DFT results

ordered In0.25Ga0.75Sb (space group Pmm2) by DFT (PBE) -> bulk modulus B0 42 GPa
In6PAs5 (space group Cm), neutral P-on-As antisite (site 4 of 5), 36-atom cell, from the pure elements by DFT (PBEsol) -> formation enthalpy 0.00 eV
YCoGa5 (space group P4/mmm), neutral point defect V_Ga (12-fold site), 28-atom simulation cell, with respect to the elemental phases by r2SCAN meta-GGA (remark: doubtful: it includes the strain energy of another functional's geometry) -> formation enthalpy 1.26 eV
ordered W0.5Mo0.5SSe (space group Cm), isolated sheet, number of layers: 2 by optB88-vdW -> electron effective mass m* 0.48 m_0
WMo3S6Se2 (space group Cm) by r²SCAN+D3(BJ) -> a-axis length 25.65 Å, lattice parameter b 3.201 Å, c 5.541 Å
Pd2GaSb (100) (space group Pmn21), 3.7 Å thick film by MACE-MPA-0 (machine-learned potential) -> E_surf 0.68 J/m2
MgCdZn2O4 (space group I-42m) by DFT (PBEsol) -> electron effective mass m* 0.16 m_0
cubic gallium arsenide (110), 16.3 Å thick film by DFT (PBE) -> ionization potential 4.88 eV; vs lab value: ionisation energy 5.5 eV (zinc blende, single crystal, (110) face, cleaved in UHV)
ordered PbS0.5Se0.25Te0.25 (space group P2/m), neutral point defect V_S (site 2 of 2), 32-atom simulation cell, with respect to the elemental phases by PET-OMAD-S (machine-learned potential) -> formation enthalpy 2.14 eV
scandium nitride (ScN), thin film exposing the (001) face, film thickness ~14 Å by HSE03 -> CBM depth below vacuum 3.18 eV
CaPd3O4 (space group Pm-3n), point defect N_O, 1 out of 16 by DFT (PBE) (remark: doubtful: it includes the strain energy of another functional's geometry) -> substitution energy E_sub 2.62 eV
Cu3In2AlO6 (space group P-3m1), neutral point defect Cu_Al, 48-atom simulation cell, with respect to the elemental phases by MACE-MPA-0 (machine-learned potential) -> formation enthalpy 5.38 eV
Ti2HfCN2 (space group P3m1), vanadium substituting for Ti (next to 3 C and 3 N), 12.5% V doping by DFT (PBEsol) -> density of states N(E) averaged over approximately EF ± 0.4 eV 0.367 states/eV per atom
WMoO6 (space group Pm), sheet, 2 layers by vdW-DF-C09 -> cleavage energy 0.49 J/m2
ordered Cd0.5Hg0.5S0.5Se0.5 (11-20) (space group R3m), 6.5 Å thick film by PET-OMAD-S (machine-learned potential) -> E_surf 0.31 J/m2
ordered HfNCl0.5Br0.5 (space group R3m), isolated sheet, 1 ML by DFT-LDA (remark: doubtful) -> CBM depth below vacuum 4.41 eV
SrSnS2 (space group P21/c) by PET-OMat-S (machine-learned potential) -> volume 27.5 A^3/atom
Hf2ZrSe6 (space group P-31m), isolated sheet, number of layers: 4 by PBE0@PBE -> calculated lowest direct band-gap energy E_dir 2.682 eV
CdCrSe2 (11-20) (space group R3m), 8.3 Å thick film by DFT (PBEsol) -> total magnetic moment per atom 1.00 μB/atom
ordered LiTa0.5Nb0.5O3 (11-20) (space group R-3), 10.3 Å thick film by DFT-LDA (remark: doubtful: it includes the strain energy of another functional's geometry) -> E_surf 1.34 J/m2
K3Au3Sb2 (space group R-3m), point defect Zn_Au, 1 out of 12 by DFT-LDA (remark: doubtful: it includes the strain energy of another functional's geometry) -> substitution energy E_sub 0.54 eV
Ta2CuAl (110) (space group Pmmm), 9.3 Å thick film by DFT-LDA -> density of states N(E) averaged over approximately EF ± 0.2 eV 0.829 states/eV per atom
HInO2 (100) (space group Pmn21), 6.6 Å thick film by HSE06@PBE -> CBM depth below vacuum 4.66 eV
zinc-blende Sn0.5Ge0.5 by PBE+D3(BJ) -> formation energy per atom 0.04 eV/atom